Calculations on the (110) surface of Ti2CuAl [Pmmm] (9.2 Å film) with rev-vdW-DF2 yield a surface formation energy of 1.93 J m⁻². Calculations on NbTaN2 [Imm2, No. 44] with PBE yield an atomic volume of 10.9 Å³ per atom.